{"formula": "(100)-oriented ZrGeO₄ surface", "sg": "I4̄m2", "case": "thickness t = 3.9 Å", "xc": "HSE06@PBE", "calculated minimum direct band gap [eV]": 4.934}